Simulation summary

Li3WO3F3 [Cm]; r²SCAN; ρ: 4.74 g/cm3; E_hull (compound itself excluded from the hull): 39 meV atom⁻¹; cohesive energy (E_coh): 5.17 eV atom⁻¹